Calculated properties

crystal & space group & case & theory & remark & result \\
\hline
monoclinic HfO2 & - & lutetium substitutional on hafnium complexed with a sulfur substitutional on oxygen, S = 1/2 center of charge 0 and roughly C1 symmetry, on the O site coordinated by 3 Hf at 2.08 Å on average & PBEsol on HSE06 geometries & this charge is never the stable one & net spin on all the Hf atoms 0.02 electrons; net spin on all the Lu atoms 0.02 electrons; net spin on all the O atoms 0.46 electrons; net spin on all the S atoms 0.50 electrons \\
HfSiO4 & I41/amd & nitrogen substitutional on oxygen complexed with a phosphorus substitutional on silicon, spin-1/2 center with charge +1, near-Cs symmetry & DD-PBE0 on HSE06 geometries & - & net spin on all the Hf atoms -0.01 electrons; net spin on all the N atoms 0.84 electrons; net spin on all the O atoms 0.16 electrons; net spin on all the P atoms 0.01 electrons; net spin on all the Si atoms 0.00 electrons \\
ordered Hf0.5Zr0.5O2 & Pc & yttrium substitutional on hafnium, spin-1/2 center of approximate C1 symmetry in the 0 charge state, polar o-phase, Hf and Zr ordered on alternate (001) planes & r2SCAN on HSE06 geometries & a lower, rearranged state exists; the defect's images may have set the spin's place & net spin on all the Hf atoms -0.03 electrons; net spin on all the O atoms 1.04 electrons; net spin on all the Y atoms 0.00 electrons; net spin on all the Zr atoms -0.02 electrons \\
monoclinic ZrO2 & P21/c & hafnium substitutional on zirconium complexed with a silicon substitutional on zirconium, charge state -1, total spin 1/2, approximate point group C1 & hybrid DFT (HSE06) & - & net spin on all the Hf atoms 0.01 electrons; net spin on all the O atoms 0.34 electrons; net spin on all the Si atoms 0.61 electrons; net spin on all the Zr atoms 0.04 electrons \\